First-principles data

Ti3MoN2 (Imm2, No. 44), -1% biaxial strain in the (100) plane
functional: DFT-PBEsol
remark: doubtful: the average over energy may be far from the value at the Fermi level itself, and can even change the other way
density of states within about 0.2 eV of the Fermi level: 0.669 states/eV per atom

PtNiGeSi (Pmn21, No. 31)
functional: DFT-PBEsol
density of states within about 0.2 eV of the Fermi level: 0.266 states/eV per atom